Calculated properties

1. Br at one Ti site 4.2 Å deep in the TiN(100) slab: rev-vdW-DF2 Br height above the topmost atoms of the clean surface -3.66 Å, Br displacement from the ideal lattice site 0.58 Å, nearest-neighbor Br–N distance 2.26 Å, nearest-neighbor Br–Ti distance 2.49 Å, Bader charge on Br -0.18 e, maximum host-atom displacement 0.74 Å
2. thermal ALD of RuAl on Al/Ru-terminated RuAl(110) from Ru(acac)2(CO)2, then Al(CH3)3, doses: 10 Pa for 2 s then 100 Pa for 10 s, with 5 s purges, acac: acetylacetonate: a mean-field microkinetic model on optB88-vdW//rev-vdW-DF2 (worse than guessing on published processes) (remark: this model missed its lab check; the model has no sink for the precursor's carbon, so any that stays limits growth; no growth of RuAl, with solid C favoured; that may be false, as this functional puts deposition too far uphill) net growth per cycle of aluminum at a deposition temperature of 200 °C 0.00 atoms/nm², net growth per cycle of ruthenium at a deposition temperature of 200 °C 0.00 atoms/nm², net growth per cycle of aluminum at a deposition temperature of 400 °C 0.022 atoms/nm², net growth per cycle of ruthenium at a deposition temperature of 400 °C 0.00 atoms/nm²
3. a 3-atom Zn cluster on bare C54-TiSi2(001), lowest form found, including any reaction with the surface: r2SCAN+rVV10 (remark: this method missed its lab check; may include a change of the surface itself; it reacts with the surface, and a lower structure may well be missing; the thin slab distorts; the surface is metastable, as it has a lower form) average adatom–adatom binding energy per atom of the cluster, isolated-adatom reference (positive = attractive) -0.16 eV
4. amorphous Ta2O5, reaction Ta-O + HBr → Ta-Br + H-O of one molecule with one Ta-O bond, lowest found in a search over such bonds: r2SCAN on r2SCAN+rVV10 geometries (remark: barely checked against measurements; a learned potential made the glass; probably about 0.2 eV too low, to judge by coupled cluster on molecules; the search is unsure in glasses with a metal; the molecule may have easier ways to react; the attacked bond doesn't fully break) transition state energy ETS (referenced to the free gas and pristine glass) 1.04 eV
5. m-HfO2, barium–hydrogen defect pair (Ba_{Hf}–H_{i}), charge 0, spin 1/2, about C1 symmetry, nucleus: Ba with 8 O at 2.39 to 3.22 Å and 1 H at 2.95 Å, part of the defect, 4.43 Å from the atom with the most spin: hybrid DFT (HSE06) (remark: this charge is never the stable one; the isotropic part lacks core polarization) isotropic ¹³⁷Ba hyperfine coupling a 85.9 MHz, anisotropic ¹³⁷Ba hyperfine parameter b (A∥ = a + 2b) 27.1 MHz
6. zinc-blende GaP (space group F-43m), nitrogen–vacancy defect pair (N_{P}–V_{P}), charge +1, C1 symmetry, local vibrational mode: the 2nd highest of 3: DFT (r2SCAN) fraction of the mode's kinetic energy localized on the defect's N atom 0.90, vibration angle of the defect's N atom from a ⟨110⟩ direction 2 deg
7. SiC (space group P6_3mc), substitutional Ge on the Si site at a pure-edge threading dislocation (b = a), polytype 4H, 1/3⟨11-20⟩(1-100) slip system, ξ = [0001], minimum-energy core among those found, linear defect density of 1 per 10.1 Å: dielectric-dependent r2SCAN hybrid on r2SCAN geometries (remark: the same calculation in r2SCAN missed its lab check in Si; may not be converged with the cell's size; a better reconstructed core would probably bind less) dislocation binding energy of the defect with charge 0, positive if attractive 0.51 eV
8. amorphous In-Ga mixed oxide with a molar In-to-Ga ratio of 1:5, O atom (bonded to 3 Ga; 2.53 Å from the defect) at an O vacancy holding two H (charge 0; as two H on metals; the missing O was bonded to 3 Ga; nearest metals Ga at 2.0 Å, Ga at 2.1 Å, Ga at 2.5 Å, Ga at 3.4 Å and In at 3.5 Å): LAK on r2SCAN geometries (remark: such values missed their lab check; a learned potential made the glass) ¹⁷O quadrupole coupling constant (C_Q) 5.85 MHz
9. Si-I, bismuth–silicon defect pair (Bi_{Si}–Si_{i}), total magnetic moment 1 μB for q = +2 and 0 μB for q = +1, metastable configuration at q = +1: HISS (remark: one charge is never the lowest (negative U); it has rearranged away from the named sites; the pair isn't bound at some charges; such values missed their lab check) vertical optical emission energy, conduction band to defect, charge +2 before capture 0.57 eV, vertical optical ionization energy, electron to the conduction band, initial charge state +1 1.10 eV, vertical luminescence energy for valence-band hole capture, initial defect charge +1 0.31 eV, vertical photoionization energy for hole emission from charge state +2 0.85 eV
10. Cu substitution for Al at the Al-terminated θ-CuAl2(001) ∥ Ta-terminated WC-type TaN(0001) CSL interface, single antisite per 1.08 nm², domain-matched 3:15 in surface cells, rotated 15°, residual strain of 0.1% and -3.7% in the TaN: DFT (r2SCAN) (remark: not checked against measurements; an idealized interface, with no sites tried inside the TaN) impurity segregation energy at the most favourable site with respect to a substitutional lattice site in bulk CuAl2 (negative = exothermic) -0.51 eV
11. Ag (space group Fm-3m), chlorine interstitial (Cl_{i}), minimum-energy position, CN = 6 (Cl–Ag), via dissociation of HCl into dissolved Cl and free H2: RPBE on rescaled r2SCAN geometries (remark: not checked against measurements) solution energy without ZPE correction 3.03 eV, E_sol incl. r2SCAN ZPE 3.03 eV
12. ZrSi2 (space group Cmcm), K on Si's site, the lowest of the inequivalent sites, rich limits set by the pure elements or spontaneous vacancies, ignoring other compounds: RPBE on r2SCAN geometries (remark: not checked against measurements) dissolution energy of K from bulk K (Zr-rich) 3.53 eV, dissolution energy of K from bulk K (Si-rich) 4.36 eV
13. substitutional F on the O site in amorphous Ga-Zn-O (Ga:Zn = 5:1), q = -1 (F⁻, two electrons trapped nearby), F–Zn bond 1.96 Å, F–Ga bond 2.08 Å: DFT (r2SCAN) (remark: a learned potential made the glass; the ion has left its site, so it's more like an interstitial near a neutral vacancy) highest harmonic frequency from a partial Hessian of the defect atoms only 414 cm-1, q_Bader of that F -0.81 e
14. zinc-blende GaAs, tin–vacancy defect pair (Sn_{Ga}–V_{Ga}), total spin moment of 2 μB in the 0 charge state and 1 μB in the -1 charge state: HISS (remark: the carrier changes its orbital on the way; such barriers missed their lab check, and real ones can be far lower) Marcus electron-capture barrier, q = 0 0.96 eV, Marcus barrier height for hole trapping at the defect with charge -1 0.04 eV
15. sinoite (Si2N2O), germanium incorporated on the silicon sublattice (Ge_{Si}), total spin moment of 0 μB in the 0 charge state and 1 μB in the -1 charge state: DFT (r2SCAN) (remark: one charge is never the lowest (negative U); from an extrapolated curve; such barriers missed their lab check, and real ones can be far lower) classical electron-capture energy barrier from the crossing of the configuration-coordinate curves, initial charge 0 0.34 eV, Marcus electron-capture barrier, q = 0 0.32 eV, Marcus barrier height for hole trapping at the defect with charge -1 1.25 eV
16. AlCl3 adsorbed on the Al-terminated Al3Ti(110) surface pre-covered by 17.9 Ti nm⁻², surface cell area 1.4 nm²: rev-vdW-DF2 (remark: the surface itself rearranges; the program warned about an electronic state; an adsorbed state may be short-lived; it may split as it lands) shortest Al–Ti bond length between adsorbate and surface 2.68 Å, shortest Cl–Ti bond length between adsorbate and surface 2.66 Å, longest aluminum-chlorine bond length in the adsorbate 2.33 Å